Calculations on hcp Zr with r2SCAN (remark: doubtful: it includes the strain energy of another functional's geometry) yield a structural energy difference ΔE relative to the bcc phase of -129.6 meV/atom.